Calculated properties

transition-state theory on r²SCAN+rVV10 (no better than guessing on published processes) predicts that the initial uptake of MoO2Cl2 after the inhibitor (dimethylamino)trimethylsilane (100 Pa; a layer with a one-molecule gap in each cell wherever it stays) on Si(100)-(2×1), with one Cl on each dimer atom versus amorphous HfO2 with 6.7 OH per nm² (precursor at 10 Pa) (remark: this method missed its lab check on sticking probabilities; first steps on ideal surfaces, not a film's selectivity; one patch of a glass that a learned potential made; the limits are for a further step that takes 1 s or no time; this approach missed its lab check on selectivity) has a lower-limit uptake-rate ratio of chlorine-passivated silicon to HfO2 at 250 °C (log10 scale) of -14.1 and an upper bound on log₁₀[r_uptake(Cl-terminated Si)/r_uptake(HfO2)] at T = 250 °C of -7.6.